We ran r2SCAN meta-GGA on a zinc atom occupying a copper lattice site (ZnCu) (next to 3 Cu and 3 Si) in Ca2Cu4SiGe [P-3m1] (1/16 substitution) and found that its lattice constant a is 4.114 Å, its lattice constant c is 9.897 Å, its mean distance from the doped site to its 6 nearest neighbours is 2.561 Å and its change in volume per atom is 0.300 %. When La2PdO2 [I4/mmm] is calculated with mBEEF (remark: doubtful: it includes the strain energy of another functional's geometry), the formation energy is -2.75 eV per atom. When a vanadium atom occupying a bismuth lattice site in rhombohedral BiAlO3 [R3c] (1/8 substitution) is calculated with r²SCAN+rVV10, the net spin moment of the cell is 2 μB and the largest spin moment on one atom is 1.690 μB. We ran r2SCAN meta-GGA on a neutral Sc-on-Hf antisite in Sc4HfNi5 [P4/mmm] (40-atom cell, from the pure elements) and found that its formation energy is -0.13 eV. We ran LDA+U on LaTaO4 [Cmc21] and found that its calculated widest gap near the Fermi level is 3.299 eV and its calculated gap between filled and empty levels is 3.299 eV. We ran r2SCAN meta-GGA on a neutral vacant hafnium site (VHf) (site 3 of 3) in Hf5TiC6 [P4/mmm] (48 atoms per supercell, pure elements as reference) and found that its formation energy is 9.65 eV. When LaOH (11-20) [R-3m] (thickness t = 8.0 Å) is calculated with r2SCAN meta-GGA, the electron affinity is 1.04 eV. We ran HSE06 hybrid DFT on TaIr2Cu [I4/mmm] and found that its density of states within about 0.2 eV of the Fermi level is 0.330 states/eV per atom and its mean Fermi velocity is 7.731 10⁵ m/s. We ran DFT-LDA on a neutral vacant indium site (VIn) (site 1 of 6) in In6AlAs4Sb3 [R3m] (calculated in a cell of 42 atoms) (remark: doubtful: the moment doesn't fit the electron count, so bands are partly filled on this k-mesh) and found that its net spin moment of the cell is 0.555 μB and its largest spin moment on one atom is 0.210 μB. When a neutral vacant antimony site (VSb) (site 1 of 3) in Ba2Pd3AgSb4 [P-4m2] (calculated in a cell of 30 atoms) is calculated with HSE06 hybrid DFT, the density of states within about 0.4 eV of the Fermi level is 0.380 states/eV per atom. We ran r2SCAN meta-GGA on the (001) surface of CaGeO3 perovskite [Pnma] (5.3 Å film) (remark: doubtful: it includes the strain energy of another functional's geometry) and found that its surface energy is 1.07 J/m². We ran HSE06 hybrid DFT on a titanium atom occupying a scandium lattice site (TiSc) in a sheet of ScOBr (1/8 substitution) and found that its lattice constant a is 3.550 Å, its lattice constant b is 3.925 Å, its height between the outermost atoms is 5.816 Å, its mean distance from the doped site to its 4 nearest neighbours is 2.080 Å and its change in area per atom is -0.671 %. We ran r2SCAN meta-GGA on ZnGa2Po4 [I-42m] and found that its volume is 33.4 Å³ per atom. We ran mBEEF on the (001) surface of CdGeO3 [C2/c] (7.9 Å film) (remark: doubtful: it includes the strain energy of another functional's geometry) and found that its surface energy is 1.04 J/m². When a tungsten atom occupying a manganese lattice site (W(Mn)) in VMnRuCo [F-43m] (1/8 substitution) is calculated with r2SCAN meta-GGA (remark: doubtful: the cells may be in different spin or electronic states, so their differences needn't come from the stated change), the substitution energy is 0.71 eV. We ran r²SCAN+D3(BJ)+SOC on the (110) surface of Sc3Ir2Cu [P4/mmm] (8.9 Å film) (remark: doubtful: it includes the strain energy of another functional's geometry) and found that its surface energy is 2.07 J/m².